Simulation summary

monoclinic CdSnSi₂O₆ (C2/c), neutral antisite Sn on the Cd sublattice (Sn_{Cd}), 40-atom host supercell, chemical potentials taken from the elemental phases
functional: MACE-MPA-0 (machine-learned potential)
defect formation energy: 0.60 eV

MgHg2Te3 (I-4m2), (100) surface, 4.6 Å film
functional: r2SCAN
surface energy: 0.19 J/m2

trigonal Pt₃SSe₅ (P3m1), Cl-on-Se substitution (Cl_{Se}) (site 4 of 5), 20% Cl doping
functional: r2SCAN
density of states within about 0.4 eV of the Fermi level: 0.423 states/eV per atom

Cs12Bi3Sb (Pm-3m)
functional: PBE
remark: doubtful: the gap is so narrow that the bands may be inverted
mean electron mass: 0.11 m_e

Fe2Co2PtNi (P4/mmm), (110) surface, 6.1 Å film
functional: PBEsol
density of states within about 0.2 eV of the Fermi level: 0.951 states/eV per atom
largest spin moment on one atom: 3.016 μB

CdAs (Pbca)
functional: PBE
volume: 24.6 Å³/atom

ThSi2-type BaGe2 (I41/amd), (110) surface, 8.4 Å film
functional: PBEsol
mean distance to the nearest neighbour: 2.745 Å
distance between the film's outermost nuclei: 6.688 Å
shortest distance between two atoms: 2.413 Å

WMo3N4 (P-6m2)
functional: PET-OMat-S (machine-learned potential)
elastic constant C44: 215.0 GPa

hexagonal TiAl (112̄0) surface (P6̄m2), t_film = 4.3 Å
functional: PBEsol
density of states within about 0.2 eV of the Fermi level: 1.153 states/eV per atom

tetragonal K₂MgCl₄ (100) surface (I4/mmm), t_film = 12.3 Å
functional: HSE06@PBE
ionization energy: 7.22 eV

ThCr2Si2-type BaRh₂As₂ (101) surface, t_film = 7.7 Å
functional: r2SCAN
surface energy: 0.79 J/m2

beta-V₂O₅ (P2₁/m), two-dimensional crystal, layer number N = 1
functional: PBE+D3(BJ)
mean distance to the nearest neighbour: 1.698 Å
height between the outermost atoms: 7.086 Å
lattice constant a: 3.538 Å
lattice constant b: 6.308 Å